Computed values

tetragonal PdAgAu2 (space group P4/mmm, no. 123) by DFT (r2SCAN) -> resistivity times mean free path along worst axis 12.2 ×10⁻¹⁶ Ω m²
rhombohedral PtTe2 (space group R-3m, no. 166) by r2SCAN+rVV10 -> resistivity times mean free path along worst axis 39.8 ×10⁻¹⁶ Ω m²
Ca5Bi2Sb2 (space group Cmce) by r2SCAN+rVV10 -> resistivity times mean free path along worst axis 644 ×10⁻¹⁶ Ω m²
rhombohedral Fe2Ni2Ga (space group R-3m, no. 166) by DFT (r2SCAN) -> resistivity times mean free path along worst axis 8.73 ×10⁻¹⁶ Ω m², spin polarisation of current 70 %
hexagonal Cu5In (space group P-62m, no. 189) by DFT (r2SCAN) -> resistivity times mean free path along worst axis 9.25 ×10⁻¹⁶ Ω m²
orthorhombic Y2In3Sn3 (space group Pmmm, no. 47) by DFT (r2SCAN) -> resistivity times mean free path along worst axis 12.5 ×10⁻¹⁶ Ω m²
monoclinic BaPd2SnSb (space group P21/m, no. 11) by DFT (r2SCAN) -> resistivity times mean free path along worst axis 28.8 ×10⁻¹⁶ Ω m²
monoclinic Ti2VTe6 (space group C2/m, no. 12) by r2SCAN+rVV10 -> resistivity times mean free path along worst axis 94.1 ×10⁻¹⁶ Ω m²
hexagonal NdNi4B (space group P6/mmm, no. 191) by DFT (r2SCAN) -> resistivity times mean free path along worst axis 29.4 ×10⁻¹⁶ Ω m²
tetragonal HoZrSb (space group I4/mmm, no. 139) by r2SCAN+rVV10 -> resistivity times mean free path along worst axis 24.6 ×10⁻¹⁶ Ω m², spin polarisation of current 10 %
tetragonal Mg2PtGa8 (space group P4/mmm, no. 123) by DFT (r2SCAN) -> resistivity times mean free path along worst axis 11.3 ×10⁻¹⁶ Ω m²
orthorhombic LaIrCu4 (space group Cmmm, no. 65) by DFT (r2SCAN) -> resistivity times mean free path along worst axis 32.3 ×10⁻¹⁶ Ω m²
tetragonal Pt7InSb2 (space group I4/mmm, no. 139) by DFT (r2SCAN) -> resistivity times mean free path along worst axis 17.9 ×10⁻¹⁶ Ω m²
orthorhombic Ba2Pd3Ge5 (space group Ibam, no. 72) by DFT (r2SCAN) -> resistivity times mean free path along worst axis 31.6 ×10⁻¹⁶ Ω m²
tetragonal Ca2Ag3ZnSn4 (space group P-4m2, no. 115) by DFT (r2SCAN) -> resistivity times mean free path along worst axis 65.2 ×10⁻¹⁶ Ω m²
Hf3RuPd2 (space group P4/mmm) by DFT (r2SCAN) -> resistivity times mean free path along worst axis 39.4 ×10⁻¹⁶ Ω m²
Ta5Cr4Al (space group P4/mmm) by DFT (r2SCAN) -> resistivity times mean free path along worst axis 106 ×10⁻¹⁶ Ω m²
trigonal La9Al3N2 (space group P-3m1, no. 164) by DFT (r2SCAN) -> resistivity times mean free path along worst axis 27.7 ×10⁻¹⁶ Ω m², spin polarisation of current -9 %
orthorhombic NbMo3B4 (space group Amm2, no. 38) by DFT (r2SCAN) -> resistivity times mean free path along worst axis 11.5 ×10⁻¹⁶ Ω m²
SrZr4Se8 (space group R-3m) by r2SCAN+rVV10 -> resistivity times mean free path along worst axis 239 ×10⁻¹⁶ Ω m²
orthorhombic La4SnSbO (space group Cmcm, no. 63) by r2SCAN+rVV10 -> resistivity times mean free path along worst axis 54.8 ×10⁻¹⁶ Ω m², spin polarisation of current 11 %
monoclinic Fe3PdAs8 (space group P2/m, no. 10) by DFT (r2SCAN) -> resistivity times mean free path along worst axis 149 ×10⁻¹⁶ Ω m², spin polarisation of current 24 %
orthorhombic Y4ZnS2 (space group Cmcm, no. 63) by DFT (r2SCAN) -> resistivity times mean free path along worst axis 38.6 ×10⁻¹⁶ Ω m²
Ir2Ga (space group C2/m) by DFT (r2SCAN) -> resistivity times mean free path along worst axis 14.2 ×10⁻¹⁶ Ω m²